{"compound": "monoclinic Sc5InN6", "space_group": "P2/m, no. 10", "system": "+2.4% equibiaxial strain in (001), other strain components zero", "method": "r2SCAN", "effective mass of electrons [m₀]": 0.34}
{"compound": "monoclinic EuPt2Ge2", "space_group": "P21/c, no. 14", "method": "PBE+U", "maximum local spin moment [μB]": 6.710}
{"compound": "rhombohedral PbTiO3", "space_group": "R3m, no. 160", "system": "-1% uniaxial deformation along [0001]", "method": "GW (G₀W₀@PBE)", "theoretical minimum direct band gap [eV]": 3.664}
{"compound": "Ge2Sb2S5", "system": "isolated sheet", "method": "PBEsol", "mean 2D Young's modulus [N/m]": 140.6}
{"compound": "Ti3AlC2 MAX phase", "method": "LDA", "density of states within about 0.4 eV of the Fermi energy [states/eV per atom]": 0.328}
{"compound": "monoclinic AgNiW2O8", "space_group": "C2/c, no. 15", "method": "r2SCAN", "maximum local spin moment [μB]": 1.690}
{"compound": "monoclinic Ni3Al4", "space_group": "Cm, no. 8", "method": "r2SCAN", "remark": "doubtful: it includes the strain energy of another functional's geometry", "formation energy from the elements [eV per atom]": -0.45}
{"compound": "cubic Be4TeO7", "space_group": "F-43m, no. 216", "system": "external pressure of 12 GPa", "method": "GW (G₀W₀@PBEsol)", "theoretical minimum direct band gap [eV]": 4.679}
{"compound": "Fe2PCl", "space_group": "P4mm", "method": "rev-vdW-DF2", "lattice parameter along the a axis [angstrom]": 3.439, "unit-cell parameter c [angstrom]": 5.664, "density ρ [g cm⁻³]": 4.416, "average distance from each atom to its closest neighbor [angstrom]": 2.313, "shortest center-to-vertex distance in the P coordination polyhedron [angstrom]": 2.283, "maximum first-shell bond length around phosphorus [angstrom]": 2.283}
{"compound": "cubic Cd3In", "space_group": "Pm-3m, no. 221", "system": "same cell size and shape as Ag3In", "method": "r2SCAN", "theoretical band-gap energy [eV]": 0.00}
{"compound": "trigonal CoPd3Cu2Sn6", "space_group": "P-3m1, no. 164", "method": "PBE", "density of states within about 0.4 eV of the Fermi energy [states/eV per atom]": 0.550}
{"compound": "trigonal SiGe11", "space_group": "P3m1, no. 156", "system": "-1.5% uniaxial deformation along [11-20]", "method": "Tersoff (force field)", "E_strain [meV per atom]": 2.270, "uniaxial stress (tension positive) [GPa]": -2.151}
{"compound": "rhombohedral B5N4P", "space_group": "R3m, no. 160", "system": "(0001) plane strained biaxially by -4.5%", "method": "GFN1-xTB (tight binding)", "mean atomic volume [Å³ per atom]": 6.6}
{"compound": "cubic Na3PS4", "method": "MACE-MPA-0+D3(BJ) (machine-learned potential)", "bulk modulus [GPa]": 31}
{"compound": "orthorhombic TiMoRu2Si2", "space_group": "Pmc21, no. 26", "method": "SevenNet-0 (machine-learned potential)", "formation energy from the elements [eV per atom]": -0.69}
{"compound": "ScGa3O6", "space_group": "R3", "system": "+2.25% uniaxial strain along [11-20]", "method": "PBE", "mean atomic volume [Å³ per atom]": 10.6}